DFT results

Formula	Case	Method	Remark	Result
scission of surface-bound W(CO)2 into surface-bound W(CO) and CO on W(110)	-	optB88-vdW//rev-vdW-DF2	the same calculation in rev-vdW-DF2 missed its lab check	transition-state energy relative to the adsorbed reactant 1.05 eV
elementary step CH3OH* → CH3O* + H* on Cl-covered Rh(111) with 6.0 preadsorbed Cl atoms per nm²	cell cross-section 1.01 nm^2	optB88-vdW//rev-vdW-DF2	the same calculation in rev-vdW-DF2 missed its lab check on clean surfaces' barriers	transition-state energy relative to the adsorbed reactant 1.13 eV; activation barrier for the back reaction starting from separately adsorbed products 0.58 eV; TS energy vs. gas-phase reactant 0.28 eV; change in apparent activation energy relative to the clean surface, both measured from the gas phase 0.13 eV
O elimination from cyclo[CH(O)CHCHCHCHCH]* to give C6H6* and O* on the (10-15) facet of Ru	-	r2SCAN+rVV10//rev-vdW-DF2	the same calculation in rev-vdW-DF2 missed its lab check	transition-state energy relative to the adsorbed reactant 0.60 eV
reaction CH2NH* → CH2* + NH* on Si/Ti-terminated C54-TiSi2(131) (axes a < b < c)	-	RPBE//rev-vdW-DF2	-	transition-state energy relative to the adsorbed reactant 1.21 eV; TS energy vs. gas-phase reactant -0.27 eV
Si2H6* → 2 SiH3* on Si-terminated CoSi2(111)	-	rev-vdW-DF2	this method missed its lab check; an adsorbed state has a lower form, perhaps behind a barrier	transition-state energy relative to the adsorbed reactant 0.75 eV
the reaction Al(C2H5)3I* → Al(C2H5)3* + I* on Al-terminated θ-CuAl2(001)	-	RPBE//rev-vdW-DF2	only an estimate, as no saddle converged	transition-state energy relative to the adsorbed reactant 0.35 eV
the reaction HCN* → CH* + N* on Si-terminated TaSi2(10-12)	-	optB88-vdW//rev-vdW-DF2	the same calculation in rev-vdW-DF2 missed its lab check	transition-state energy relative to the adsorbed reactant 0.83 eV; TS energy vs. gas-phase reactant -1.20 eV
dissociation of adsorbed CH2C into CHC* and H* on Al-terminated Al3Ti(110)	-	rev-vdW-DF2	this method missed its lab check	transition-state energy relative to the adsorbed reactant 1.21 eV
reaction IrO(cod)* → IrO* + cod* on Ir(111)	cod: 1,5-cyclooctadiene	r2SCAN+rVV10//rev-vdW-DF2	the same calculation in rev-vdW-DF2 missed its lab check	transition-state energy relative to the adsorbed reactant 2.10 eV
Al(CH3CH(CH3)O)(CH3)2* → Al(CH3)2* + CH3CH(CH3)O* on the Al-terminated γ-TiAl(110) surface	-	optB88-vdW//rev-vdW-DF2	the same calculation in rev-vdW-DF2 missed its lab check	transition-state energy relative to the adsorbed reactant 0.83 eV; TS energy vs. gas-phase reactant -1.12 eV
the reaction HF* → F* + H* on Mo(110) precovered with 10.7 F per nm²	1.12 nm² cell	r2SCAN+rVV10//rev-vdW-DF2	the same calculation in rev-vdW-DF2 missed its lab check on clean surfaces' barriers; an adsorbed state may be short-lived; the layer has a lower arrangement that the search missed; the layer rearranges into a higher form than its reference, and a lower one may exist	transition-state energy relative to the adsorbed reactant 0.48 eV
cleavage of IrCl(CO)2* into IrCl(CO)* and CO* on IrSi(011) terminated by Si (axis convention b < a < c)	-	rev-vdW-DF2	this method missed its lab check	transition-state energy relative to the adsorbed reactant 0.61 eV
fragmentation of adsorbed COOH into CO and OH adspecies on Si-terminated NiSi2(111)	-	optB88-vdW//rev-vdW-DF2	the same calculation in rev-vdW-DF2 missed its lab check	transition-state energy relative to the adsorbed reactant 0.63 eV
the reaction AlH2(acac)* → AlH2* + acac* on Al/Ni-terminated NiAl(110)	acac: acetylacetonate	rev-vdW-DF2	this method missed its lab check	transition-state energy relative to the adsorbed reactant 1.41 eV; TS energy vs. gas-phase reactant -0.53 eV
reaction Mo((CH3)3CN)2(N(CH3)2)2* → Mo((CH3)3CN)2(N(CH3)2)* + N(CH3)2* on Mo/N-terminated β-Mo2N(001)	-	r2SCAN+rVV10//rev-vdW-DF2	the same calculation in rev-vdW-DF2 missed its lab check; the program warned about an electronic state	transition-state energy relative to the adsorbed reactant 0.83 eV; TS energy vs. gas-phase reactant -5.41 eV
dissociation of adsorbed CHNH into CNH* and H* on Si-terminated Mo3Si(110)	-	r2SCAN+rVV10//rev-vdW-DF2	the same calculation in rev-vdW-DF2 missed its lab check	transition-state energy relative to the adsorbed reactant 1.20 eV
CH2CHC* dissociation to CHCHC* + H* over the hexagonal MoSi2(10-11) surface with Si termination	-	rev-vdW-DF2	this method missed its lab check	transition-state energy relative to the adsorbed reactant 0.58 eV
reaction Ta(N(CH3)2)4(NH)* → Ta(HN(CH3)2)(N(CH3)2)3N* on N-terminated ε-TaN(10-11)	-	optB88-vdW//rev-vdW-DF2	the same calculation in rev-vdW-DF2 missed its lab check	transition-state energy relative to the adsorbed reactant 0.66 eV
reaction Al(CH3CH(CH2)CH3)(EtCp)* → Al(EtCp)* + CH3CH(CH2)CH3* on Al/Ir-terminated IrAl(110)	-	optB88-vdW//rev-vdW-DF2	the same calculation in rev-vdW-DF2 missed its lab check; a much lower path may exist	transition-state energy relative to the adsorbed reactant 1.46 eV
fragmentation of adsorbed CH3C(C)CH2 into CH2CC and CH3 adspecies on Al-terminated RuAl(100)	-	optB88-vdW//rev-vdW-DF2	the same calculation in rev-vdW-DF2 missed its lab check; a stray imaginary mode, so a lower structure may lie near	transition-state energy relative to the adsorbed reactant 1.36 eV
bond scission of adsorbed CO2 that gives CO* and O* on nickel (111)	-	r2SCAN+rVV10//rev-vdW-DF2	the same calculation in rev-vdW-DF2 missed its lab check	transition-state energy relative to the adsorbed reactant 0.30 eV; TS energy vs. gas-phase reactant 0.08 eV
CH3O(a) → CH3(a) + O(a) on TiN(100)-N/Ti	-	RPBE//rev-vdW-DF2	a structure isn't fully relaxed	transition-state energy relative to the adsorbed reactant 2.07 eV